{"compound": "CaF2", "space_group": "Fm-3m", "system": "(111) surface plane, 9.4 Å thick", "method": "r2SCAN", "calculated band gap E_g [eV]": 7.6, "lab value": "bulk CaF2 (Fm-3m): band gap = 12.6 eV"}
{"compound": "Ti2C", "space_group": "Fd-3m", "system": "neutral H interstitial, 24-atom cell", "method": "PBEsol", "DOS near E_F (about ±0.4 eV) [states/eV per atom]": 0.500}